At the HSE06 level, the N(O) defect in β-Ga2O3 (C2/m, #12) (Wyckoff position 4i (0.5, 0, 0.76)) shows a PL band width W(300 K) for hole capture by the -1 state of 0.66 eV.
According to r²SCAN with HSE06 band edges, interstitial H in Ca3BN3 (P4/mmm) (in the growth that favours it most) (remark: further charges may be stable) has a formation energy at the VBM for charge state +1 of -0.45 eV, a formation energy at the VBM for charge state -1 of 1.91 eV, a formation energy at the VBM for charge state -2 of 3.90 eV and a formation energy at the VBM for charge state -3 of 5.45 eV.
At the HSE06 level, the Pt(Si)–V(Si) complex in c-Si shows a pairing energy (positive = bound) for p-type limit, EF = Ev of 1.90 eV, a pairing energy (positive = bound) for EF = Ev + Eg/2 of 3.72 eV and a pairing energy (positive = bound) for neutral pair from neutral constituents of 2.58 eV.
According to HSE06, the F(O) defect in Ti5Pb5O14 (P1, #1) (site 1a: 0.42 0.78 0.89) (remark: further charges may be stable) has a (+/0) level relative to the valence band maximum of 0.97 eV and a (+/0) level's depth below the conduction band minimum of 0.41 eV.
According to r2SCAN, a fcc Sm(100) slab (terminated by Sm over Sm) has a surface formation energy of 0.9 J/m2.
At the r²SCAN with HSE06 band edges level, the Mg(Sr) defect in MgSrP3O2N5 (P21/c, #14) (at the chemical potential limit most favorable to the defect) shows a formation energy at the VBM for charge state 0 of 1.08 eV, a formation energy at the VBM for charge state -1 of 6.11 eV and a formation energy at the VBM for charge state -2 of 11.88 eV.
According to r2SCAN, an Y5Ge3(10-11) slab (P63/mcm, #193) (terminated by 2 Y over Ge and, on the other side, terminated by Ge over Y) has a mean specific surface energy of 1.36 J/m2 and a directionally averaged mean tensile surface stress f of 0.9 N/m.
According to r2SCAN, an Y6C2PSe3(001) slab (C2/m, #12) (terminated by a half layer of P over Y) has a surface relaxation Δz of the outer P atoms (relative to the slab center, outward positive) of 0.03 Å.
According to r2SCAN, the Nb(Hf)–V(Hf) complex in baddeleyite-type HfO2 (remark: Nb_Hf–v_Hf can rearrange into a lower defect) has a metastable (-/2-) level relative to the valence band maximum of 0.79 eV and a metastable (2-/3-) level relative to the valence band maximum of 0.90 eV.
At the r²SCAN+U+rVV10 level, a dittmarite-type NH4CoPO4·H2O(100) slab (terminated by O over 2 H) shows a surface relaxation Δz of the outer O atoms (relative to the slab center, outward positive) of -0.15 Å.
At the r2SCAN level, the (11-21) surface of ScRuSi (P-62m) (ending in 2 Si over 2 Sc and, on the other side, ending in RuSi over Sc) shows a mean specific surface energy of 2.06 J/m2 and a directionally averaged mean tensile surface stress f of 1.7 N/m.
According to r²SCAN with HSE06 band edges, S on P's site in Mg3P2 (Ia-3) (site 24d at 0.27 0 0.25, in the growth that favours it most) has a formation energy ΔEf with the Fermi level at the center of the bandgap of -0.16 eV.